Calculated properties

When Mn on Mg's site in MgO (Fm-3m) (charge 0, spin 5/2, about Oh symmetry) is calculated with DD-PBE0 on HSE06 geometries, the spin population summed over all Mg atoms is 0.02 electrons, the spin population summed over all Mn atoms is 4.62 electrons and the spin population summed over all O atoms is 0.36 electrons.